Calculated properties

WZrN$_2$ (space group P$\bar{6}$) by optB88-vdW -> density of states within about 0.4 eV of the Fermi energy 0.164 states/eV per atom
Nb4AsP3 (space group C2), neutral P vacancy (site 1 of 2), 32-atom cell by GGA-PBE -> density of states within about 0.4 eV of the Fermi energy 0.409 states/eV per atom
hcp Co, with -1.2% equibiaxial strain applied parallel to (0001) by GGA-PBEsol (remark: doubtful) -> density of states within about 0.4 eV of the Fermi energy 0.998 states/eV per atom, spin polarization P close to the Fermi level -43.44 %
WTaS$_3$Se (space group P3m1) by r²SCAN (remark: doubtful) -> density of states within about 0.4 eV of the Fermi energy 0.324 states/eV per atom
LiInTe2 (space group P4/mmm) by PW91 (remark: doubtful) -> density of states within about 0.4 eV of the Fermi energy 0.463 states/eV per atom
ordered TiSi$_{0.5}$Ge$_{0.5}$ (space group Pmmm), In on the Si site ($\mathrm{In_{Si}}$), 1-in-8 replacement by GGA-PBE -> density of states within about 0.4 eV of the Fermi energy 0.680 states/eV per atom
CoPt2CuAl8 (space group Cmmm) by GGA-PBE -> density of states within about 0.4 eV of the Fermi energy 0.451 states/eV per atom
ordered Hf$_{0.25}$Zr$_{0.75}$N (space group Pm$\bar{3}$m) by GGA-PBEsol -> density of states within about 0.4 eV of the Fermi energy 0.321 states/eV per atom, energy of mixing ΔE$_{mix}$ (reference states: HfN and ZrN, both in space group Fm$\bar{3}$m) 2.174 meV/atom
NbMo2TaS8 (space group P-6m2), neutral S-on-Mo antisite, 36-atom cell by r²SCAN -> density of states within about 0.4 eV of the Fermi energy 0.393 states/eV per atom
hcp Al by MS2 -> density of states within about 0.4 eV of the Fermi energy 0.413 states/eV per atom
AuMn$_3$La$_2$Si$_4$ (space group C222), Zn on the Mn site ($\mathrm{Zn_{Mn}}$) (site 3 of 3), 1-in-9 replacement by DFT-LDA -> density of states within about 0.4 eV of the Fermi energy 0.821 states/eV per atom, spin polarization P close to the Fermi level -13.40 %, net magnetic moment of the simulation cell (spin only) 14.79 Bohr magnetons, largest local spin magnetic moment μ$_{spin}$ 2.431 Bohr magnetons
HfTi$_2$CN$_2$ (space group Cm), with -1.5% equibiaxial strain applied parallel to (11$\bar{2}$0) by DFT-LDA -> density of states within about 0.4 eV of the Fermi energy 0.331 states/eV per atom